β-Si3N4(0001) with 6.0 NH2 and 6.0 NH per nm², etch step (*N)2(*NH)Si(CF3) + HF(g) → (*N)2(*NH)SiF + CHF3(g) (HF replacing CF3), 1.50 nm² cell by r2SCAN+rVV10 -> highest occupied energy level of the slab relative to vacuum after the reaction step and removal of any gaseous product -4.42 eV, lowest unoccupied eigenvalue of the reacted slab, referenced to the vacuum level, with no gas-phase products present -0.57 eV, shift in the out-of-plane dipole per cell relative to the pre-step surface (positive toward vacuum, after reaction and loss of any volatile product) 0.17 e Å
OH-terminated α-cristobalite SiO2(101) with 4.9 OH nm⁻² as single silanols, reaction O-Si(NMe2)3* + NH3 → O-Si(NH2)(NMe2)2* + HNMe2 (co-reactant's ligand exchange; following O-H* + Si(NMe2)4 → O-Si(NMe2)3* + HNMe2; the grafted Si is bonded to one O of the surface), cell area 1.63 nm² by r2SCAN+rVV10 -> highest occupied level of the slab relative to the vacuum level after the reaction and removal of any gaseous product -5.32 eV, vacuum-aligned lowest empty level of the slab after reaction and purge of any gaseous product -0.88 eV, shift in the cell's dipole toward the vacuum after the step and purge of any gaseous product, referenced to the pre-step surface 0.03 e Å
Ge(110) with a single hydrogen atom chemisorbed on each first-layer germanium atom, etch step (*Ge)(*GeH)2Ge• + PF5(g) → (*Ge)(*GeH)2GeF + PF4(g) (the dangling bond taking F from PF5), cell area 1.36 nm² by r2SCAN+rVV10 (remark: its k-points omit Γ, so the gap may be too wide) -> HOMO level of the slab before the etch step (E_vac = 0) -4.88 eV, vacuum-aligned LUMO level of the starting slab -4.07 eV, highest occupied energy level of the slab relative to vacuum after the reaction step and removal of any gaseous product -5.18 eV
fluorine-passivated Si(100)-2×1 surface with one fluorine atom on each dimer atom, etch step (*Si)SnF3 → *SiF + SnF2(g) (SnF2 leaving; once the site has reacted with 2 F2; Sn in place of the reacting Si atom), cell area 1.18 nm² by r2SCAN+rVV10 (remark: its k-points omit Γ, so the gap may be too wide) -> HOMO level of the slab before the etch step (E_vac = 0) -7.17 eV, vacuum-aligned LUMO level of the starting slab -5.54 eV